trigonal Si3CGe2 (#156) was studied in DFT-PBE, where its D(E) averaged from about 0.4 eV below to about 0.4 eV above E_F equals 0.129 states/eV per atom. Within rSCAN, tetragonal Zr2CN (#123) is found to have a D(E) averaged from about 0.4 eV below to about 0.4 eV above E_F of 0.242 states/eV per atom. Within DFT-PBE, trigonal TaNbN (#157) is found to have a D(E) averaged from about 0.4 eV below to about 0.4 eV above E_F of 0.390 states/eV per atom. The neutral v_{Hf} defect (site 1 of 3) in orthorhombic ordered Hf0.75Ti0.25N (#25) (32-atom supercell) was studied in DFT (LDA), where its D(E) averaged from about 0.4 eV below to about 0.4 eV above E_F equals 0.296 states/eV per atom. Pt substituting for Ni in L10 NiCu (P4/mmm) (25% Pt) was studied in DFT-PBE (remark: doubtful: the average over energy may be far from the value at the Fermi level itself, and can even change the other way), where its D(E) averaged from about 0.4 eV below to about 0.4 eV above E_F equals 1.039 states/eV per atom. The In_{Li} defect in tetragonal LiSr4Mg (#97) (site fraction 1/4) was studied in DFT-PBE, where its D(E) averaged from about 0.4 eV below to about 0.4 eV above E_F equals 1.009 states/eV per atom. Within DFT-PBEsol, Sn3Si (P-4m2) is found to have a D(E) averaged from about 0.4 eV below to about 0.4 eV above E_F of 0.081 states/eV per atom. orthorhombic La2BC3 (#38) was studied in DFT-PBEsol, where its D(E) averaged from about 0.4 eV below to about 0.4 eV above E_F equals 0.309 states/eV per atom and its max. Γ phonon freq. (computed cell) equals 1654 cm-1. Within DFT-PBEsol, the Zn_{Si} defect (next to 2 Si, 4 Ti and 3 Zr) in monoclinic ordered Zr0.5Ti0.5Si (#11) ((100) biaxial strain ε_∥ = +1% (ordered-cell indexing), 25% Zn) is found to have a D(E) averaged from about 0.4 eV below to about 0.4 eV above E_F of 0.598 states/eV per atom. cubic NiTi2 (#225) was studied in DFT (LDA), where its D(E) averaged from about 0.4 eV below to about 0.4 eV above E_F equals 1.635 states/eV per atom. Within DFT-PBEsol, cubic SrNbO3 is found to have a D(E) averaged from about 0.4 eV below to about 0.4 eV above E_F of 0.238 states/eV per atom, an arithmetic mean of the Voigt and Reuss shear moduli of 86.62 GPa, a Hill-averaged Young's modulus of 225.6 GPa, a second-order elastic constant C11 of 381.9 GPa, a second-order elastic constant C12 of 93.86 GPa and a second-order elastic constant C44 of 60.85 GPa. SiGe7 (Cm) was studied in GFN1-xTB (tight binding), where its D(E) averaged from about 0.4 eV below to about 0.4 eV above E_F equals 0.088 states/eV per atom. Within WC, B2 MgAu (Pm-3m) is found to have a D(E) averaged from about 0.4 eV below to about 0.4 eV above E_F of 0.276 states/eV per atom. Within PW91, NiPtAg6Cu8 (Pm) is found to have a D(E) averaged from about 0.4 eV below to about 0.4 eV above E_F of 0.381 states/eV per atom. A (100)-oriented surface of orthorhombic IrPtSi2 (#31) (7.1 Å thick film) was studied in rev-vdW-DF2, where its D(E) averaged from about 0.4 eV below to about 0.4 eV above E_F equals 0.460 states/eV per atom. Within optB88-vdW, the neutral v_{Pd} defect in tetragonal CaPd2As2 (#139) (25-atom supercell) is found to have a D(E) averaged from about 0.4 eV below to about 0.4 eV above E_F of 0.457 states/eV per atom.